elementary step CoCl₂* → CoCl* + Cl* at the Al/Co-terminated (110) surface of CoAl by harmonic transition-state theory on RPBE//rev-vdW-DF2 (remark: it probably has a faster way to split; no saddle was found on the path) -> log10 of the forward rate constant in s⁻¹ at 200 °C 13.0, log10 of the forward rate constant in s⁻¹ at 300 °C 13.1, log10 of the forward rate constant in s⁻¹ at 400 °C 13.1, reactive sticking coefficient at 300 °C (log10) 0.0
bare W(110), reaction Zr(NMe2)4 → Zr(NMe2)3* + NMe2* (Zr(NMe2)4 = tetrakis(dimethylamido)zirconium), 1.13 nm² cell by optB88-vdW//r2SCAN+rVV10 (remark: r2SCAN+rVV10 missed its lab check on barriers; a higher saddle may lie on the way; crowded by its periodic images) -> activation barrier relative to the adsorbed state 0.39 eV, apparent barrier (transition state vs. separated reactants) -3.12 eV
monoclinic gallium sesquioxide, V(Ga) center, charge -1, spin 1, on the Ga site with 4 O at a mean 1.84 Å, about C2h symmetry, nucleus: Ga with 6 O at 1.93 to 2.10 Å, 3.47 Å from the atom with the most spin, mean of 2 alike by DD-PBE0 on HSE06 geometries (remark: the isotropic part lacks core polarization) -> A_iso(⁶⁹Ga) -1.02 MHz, ⁶⁹Ga anisotropic hyperfine parameter b (A∥ = a + 2b) 0.21 MHz
isolated Ti⁰–Mn⁰ atom pair, lowest electronic state obtained, classical binary collision, repulsive part of the potential only, energy in the centre-of-mass frame by scalar-relativistic r2SCAN (remark: not checked against measurements) -> σm at 100 eV 2.78 Å², σm at 300 eV 1.76 Å², σm at 1000 eV 0.984 Å², σm at 3000 eV 0.488 Å²